Computed values

Compound; Symmetry; Case; Method; Remark; Surface energy [J/m2]
rhombohedral Ba2PtCuZn6 (11-20); R-3m; thickness t = 9.9 Å; DFT-HSE06; doubtful: it includes the strain energy of another functional's geometry; 0.80
ZrWGe; Pnma; (001) surface, 12.4 Å film; r²SCAN+SOC; doubtful: it includes the strain energy of another functional's geometry; 2.34
rhombohedral HfNiSi (10-11); R-3m; thickness t = 7.0 Å; DFT-HSE06; doubtful: it includes the strain energy of another functional's geometry; 2.13
orthorhombic LuFeO3 (100); Pnma; thickness t = 8.3 Å; PET-OMat-S (machine-learned potential); -; 1.27
hexagonal La3Pt2NiSn3 (10-10); P-62m; thickness t = 19.7 Å; DFT-HSE06; doubtful: it includes the strain energy of another functional's geometry; 1.13
trigonal ordered Hf0.75Ti0.25As (11-20); P3m1; thickness t = 3.7 Å; PET-OMat-S (machine-learned potential); -; 0.93
tetragonal La3Zn2Al (110); P4/mmm; thickness t = 7.8 Å; DFT-PBEsol; -; 0.92
tetragonal Y3CuZn2 (101); P4/mmm; thickness t = 6.6 Å; HISS; doubtful: it includes the strain energy of another functional's geometry; 1.38
orthorhombic Ag7Cu (100); Cmmm; thickness t = 15.5 Å; EAM (force field); -; 1.05
monoclinic CoVO4 (001); C2/m; thickness t = 5.9 Å; DFT-PBEsol; doubtful; 0.78
monoclinic Sr5Ca2 (100); C2/c; thickness t = 9.1 Å; DFT-PBEsol; -; 0.48
tetragonal Ru4Pt3 (110); I4/mmm; thickness t = 7.6 Å; DFT-r2SCAN; -; 2.83
tetragonal AgCuAl (100); I4mm; thickness t = 4.7 Å; DFT-r2SCAN; -; 1.39
orthorhombic K2Pd2CoS4 (110); Fmmm; thickness t = 10.5 Å; DFT-r2SCAN; -; 0.73
trigonal BeZnTe2 (11-20); P3m1; thickness t = 8.2 Å; r²SCAN+rVV10; -; 0.41
tetragonal Hf5Ru4In (101); P4/mmm; thickness t = 9.4 Å; PET-OMat-S (machine-learned potential); -; 2.14
orthorhombic LaCoC2 (110); Amm2; thickness t = 11.8 Å; DFT (LDA); doubtful: it includes the strain energy of another functional's geometry; 1.51
rhombohedral Hf2WTiC4 (11-20); R3m; thickness t = 4.7 Å; r²SCAN+SOC; doubtful: it includes the strain energy of another functional's geometry; 3.58
orthorhombic CV2 (110); Pbcn; thickness t = 3.5 Å; DFT (LDA); doubtful: it includes the strain energy of another functional's geometry; 3.22
orthorhombic Au3In5Sb (010); Imm2; thickness t = 13.9 Å; PET-OMAD-S (machine-learned potential); -; 0.66
monoclinic LaCO (010); C2/m; thickness t = 4.0 Å; DFT-r2SCAN; doubtful: it includes the strain energy of another functional's geometry; 0.83
orthorhombic Au3Cu (100); Pmmn; thickness t = 11.6 Å; DFT-HSE06; doubtful: it includes the strain energy of another functional's geometry; 0.85
Au3Sb2; R-3m; (11-20) surface, 7.9 Å film; DFT-r2SCAN; -; 0.71
monoclinic ordered MoSi0.5Ge1.5 (010); Cm; thickness t = 8.2 Å; DFT (LDA); doubtful: it includes the strain energy of another functional's geometry; 2.48
trigonal HfZrCN (11-20); P3m1; thickness t = 4.8 Å; HSEsol; doubtful: it includes the strain energy of another functional's geometry; 3.21
cubic YScInAl (110); F-43m; thickness t = 12.5 Å; rev-vdW-DF2; doubtful: it includes the strain energy of another functional's geometry; 1.18
rhombohedral BaPb3 (0001); R-3m; thickness t = 5.7 Å; DFT (LDA); doubtful: it includes the strain energy of another functional's geometry; 0.45
rhombohedral BeZn3Se4 (11-20); R3m; thickness t = 9.7 Å; HISS; doubtful: it includes the strain energy of another functional's geometry; 0.38
tetragonal Mg2TiAu3 (110); P4/mmm; thickness t = 6.7 Å; MACE-MPA-0 (machine-learned potential); -; 0.94
tetragonal AgCuSb (100); I4/mmm; thickness t = 4.2 Å; DFT-PBEsol; -; 0.77
monoclinic Pt6Ni5Al (100); C2/m; thickness t = 6.5 Å; PET-OMat-S (machine-learned potential); -; 1.63
tetragonal AgCu3 (001); P4/nmm; thickness t = 13.7 Å; DFT-PBEsol; -; 1.06